Computed values

1. ordered Ga$_{2.5}$Al$_{0.5}$N$_{2}$As (Cm, monoclinic): DFT-LDA formation energy per atom -0.63 eV/atom
2. Ba2CoSeO6 (Fm-3m, cubic): GGA-PBEsol magnetization M 0.32 μB/atom
3. La2TaNbO8 (Pnc2), at 12 GPa: TPSS electron effective mass 2.43 mₑ
4. Y$_{2}$Co$_{3}$NiSi$_{4}$ (C222, orthorhombic): HSE calculated band gap E$_{g}$ 0.00 eV
5. Sc$_{6}$Ru$_{3}$Rh$_{2}$ (Immm, orthorhombic): TM electronic density of states near the Fermi level (within about 0.4 eV) 0.573 states/eV per atom
6. C$_{10}$H$_{6}$Tl$_{2}$F$_{4}$N$_{4}$ (C2/m, monoclinic), under 2 GPa: HSE06+D3(BJ) calculated band gap E$_{g}$ 2.97 eV
7. Co4Zn (I4/m), spins 120° spiral: GGA-PBEsol electronic density of states near the Fermi level (within about 0.4 eV) 2.014 states/eV per atom
8. Ba2H3Br (P-3m1): GLLB-SC (remark: doubtful) reciprocal of the direction-averaged inverse hole effective mass 0.584 mₑ